DFT results

ordered Hf0.5Zr0.5O2 (space group Pc), La–Sc complex (La(Hf)–Sc(Hf)), polar orthorhombic phase, Hf and Zr in alternate (001) planes, charge -1, spin 1/2, about C1 symmetry, nucleus: La with 8 O at 2.30 to 2.94 Å, part of the defect, 2.31 Å from the atom with the most spin / DD-PBE0 on HSE06 geometries (remark: this charge is never the stable one) / Voronoi spin population of the atom: 0.032 electrons
4H-SiC, C-on-Si antisite defect paired with a vanadium atom occupying a Si lattice site, 4H polytype, charge -1, spin 1, on the quasi-cubic site of Si and the quasi-cubic site of Si, about C1 symmetry, nucleus: Si with 4 C at 1.85 to 1.91 Å, 3.06 Å from the atom with the most spin / DD-PBE0 on HSE06 geometries / Voronoi spin population of the atom: 0.009 electrons
wurtzite AlN (space group P63mc), Ti on Al's site next to Zr on Al's site, charge -1, spin 1/2, about Cs symmetry, nucleus: Zr with 5 N at 2.09 to 2.59 Å, part of the defect and with the most spin / r²SCAN on HSE06 geometries (remark: the ground state is unsure) / Voronoi spin population of the atom: 0.347 electrons
monoclinic HfO2, Zr–H complex (Zr(Hf)–H(i)), charge 0, spin 1/2, about C1 symmetry, nucleus: Hf with 7 O at 2.05 to 2.25 Å, 3.34 Å from the atom with the most spin / DD-PBE0 on HSE06 geometries (remark: this charge is never the stable one) / Voronoi spin population of the atom: 0.026 electrons
Si, Pt–Sn complex (Pt(Si)–Sn(Si)), charge +1, spin 1/2, about Cs symmetry, nucleus: Pt with 3 Si at 2.34 to 2.35 Å and 1 Sn at 2.59 Å, part of the defect, 2.35 Å from the atom with the most spin / r²SCAN on HSE06 geometries / Voronoi spin population of the atom: 0.174 electrons
monoclinic ZrO2, Al–Hf complex (Al(Zr)–Hf(Zr)), charge 0, spin 1/2, about C1 symmetry, nucleus: Hf with 7 O at 2.04 to 2.27 Å, part of the defect, 5.68 Å from the atom with the most spin / DD-PBE0 on HSE06 geometries (remark: a lower, rearranged state exists) / Voronoi spin population of the atom: 0.000 electrons
zircon-type HfSiO4, Ge atom occupying a Hf lattice site, charge +1, spin 1/2, about C1 symmetry, nucleus: Si with 4 O at 1.57 to 1.67 Å, 1.67 Å from the atom with the most spin / r²SCAN on HSE06 geometries / Voronoi spin population of the atom: -0.015 electrons
GaAs, Ga–N complex (Ga(As)–N(As)), charge -1, spin 1/2, about C1 symmetry, nucleus: Ga with 4 Ga at 2.38 to 2.50 Å, part of the defect and with the most spin / PBEsol on HSE06 geometries / Voronoi spin population of the atom: 0.196 electrons